Simulation summary

1. Sc2PbTiO6 [R3, no. 146]: PBEsol compression modulus 158 GPa
2. Mn2Ge [P63/mmc], +1% biaxial strain in the (0001) plane: HSE06 (remark: doubtful) E_strain 1.850 meV per atom, average in-plane stress (tensile positive) 1.565 GPa
3. InAl2NP2 [I-4m2, no. 119], +0.75% shear strain between [100] and [001]: r2SCAN (remark: without LO-TO splitting) ω_max(Γ) 496 cm⁻¹
4. Rb2KPdCl6 [I4/m, no. 87]: r2SCAN formation energy -1.6 eV/atom
5. W4AuSnC2 [P-6m2, no. 187]: PBEsol D(E) averaged from about 0.2 eV below to about 0.2 eV above E_F 0.745 states/eV per atom
6. V2NAs [P63/mmc]: r2SCAN unit-cell edge length a 3.079 angstrom, c lattice constant 11.32 angstrom, theoretical density 6.815 g/cm^3, mean nearest-neighbor separation 2.167 angstrom
7. LaAuS2 [C2/m]: LDA hole effective mass (harmonic mean over directions) 0.856 m₀
8. Al5P2As3 [I-4m2, no. 119], +1% biaxial strain in the (110) plane: HSE06 calculated energy gap 2.0 eV
9. Cu3NiAl8 [Pm-3m, no. 221]: PET-OMat-S (machine-learned potential) (remark: without LO-TO splitting) ω_max(Γ) 323 cm⁻¹
10. LaHS2 [P21/m, no. 11], -2% uniaxial strain along [100]: HSE06 calculated lowest direct band-gap energy E_dir 3.450 eV, E_strain 1.742 meV per atom, tension-positive uniaxial stress -1.239 GPa
11. Ti2SnGeO8 [Cmmm, no. 65]: LDA calculated lowest direct band-gap energy E_dir 1.406 eV
12. MoWSeS3 [Cm, no. 8]: HSE06+D3(BJ) calculated energy gap 1.2 eV